First-principles data

Calculations on Cu6InAl [P-6m2] with PET-OMAD-S (machine-learned potential) yield a wavenumber of the lowest-lying optical phonon at the Brillouin zone centre (negative if imaginary) of 88.10 cm-1.